Sc2Cu2Zn3(100) slab in C2/m, 4.2 Å film by HSE12s -> theoretical E_gap 0.00 eV
Cs2CdNiF6 in Fm-3m by GGA-PBEsol (remark: not the ground state) -> maximum spin magnetic moment on a single atom 1.670 Bohr magnetons, ν_H 0.301, polycrystalline longitudinal sound velocity 4.474 km/s, S-wave velocity of the polycrystalline material 2.386 km/s, elastic-constant Debye temperature T_D 316.0 K
PtPd5GeSi2(010) slab in Amm2, 22.3 Å film by LDA (remark: doubtful: it includes the strain energy of another functional's geometry) -> surface energy γ 1.94 J m⁻²
Mg2PtAg2Pd in Pm by HSE -> DOS within ~0.4 eV of E_F 0.252 states/eV per atom